Within r²SCAN, Sr2Pd6InGe [C2/m] is found to have a formation energy of -0.60 eV per atom. Within r²SCAN, YNiSb [P63mc] is found to have a states at the Fermi level per eV per atom of its element (Y 4d) of 0.12, a states at the Fermi level per eV per atom of its element (Ni 3d) of 0.079, a states at the Fermi level per eV per atom of its element (Sb 5s) of 0.003 and a states at the Fermi level per eV per atom of its element (Sb 5p) of 0.060. Cs3Ag2PbF9 [P-3m1] was studied in r²SCAN, where its electrons per atom (filled shells, Cs 5p) equals 5.9, its band centre from the Fermi level (filled shells, Cs 5p) equals -7.06 eV, its electrons per atom (filled shells, Ag 4d) equals 9.5, its band centre from the Fermi level (filled shells, Ag 4d) equals -2.51 eV, its electrons per atom (filled shells, Pb 6s) equals 1.5 and its band centre from the Fermi level (filled shells, Pb 6s) equals -6.05 eV. Within r²SCAN, Fe2Co3Ir2 [C2/m] is found to have a states at Fermi level with spin-orbit coupling of 0.81 per eV per atom and a cohesive energy with spin-orbit coupling of 5.13 eV/atom. Within r²SCAN+rVV10, Sn3SeS3 [Cmcm] is found to have a volume of 24.8 Å³ per atom. CeHfGe2O8 [I-4m2] was studied in r²SCAN shifted to the HSE06 gap, where its onset of direct absorption at 1 per μm equals 3.82 eV, its calculated onset above band gap equals 0.01 eV, its onset of direct absorption at 10 per μm equals 3.96 eV, its direct absorption at 589 nm equals 0.00 per μm and its efficiency of an ideal solar cell 0.5 μm thick by direct absorption equals 0.2 %. LaWGe3 [P63/mmc] was studied in r²SCAN, where its electrons per atom (filled shells, Ge 4s) equals 1.3, its band centre from the Fermi level (filled shells, Ge 4s) equals -9.35 eV, its electrons per atom (filled shells, Ge 4p) equals 2.7 and its band centre from the Fermi level (filled shells, Ge 4p) equals -3.67 eV. Within r²SCAN, Fe19Ge12 [C2] is found to have a mean Bader basin volume (Fe) of 11.3 Å³ and a mean Bader basin volume (Ge) of 16.5 Å³.